DFT results

Within DFT-r2SCAN, an O atom (bonded to 1 In, 1 Ga and 1 Zn; to 1 In, 1 Ga and 2 Zn without the defect; 2.80 Å from the defect) at an O vacancy (charge 0; the missing O was bonded to 2 In and 1 Ga; nearest metals In at 1.5 Å, In at 2.0 Å, Ga at 2.9 Å, Ga at 3.2 Å and In at 3.2 Å) in low-density amorphous InGaZnO₄ (5.53 g/cm³) (remark: not checked against measurements; a learned potential made the glass; with the core hole its sign may differ) is found to have an initial-state O 1s binding-energy shift (relative to its element's mean in the defect-free film) of 0.19 eV and an initial-state O 1s binding-energy shift (relative to the same atom without the defect) of 0.04 eV.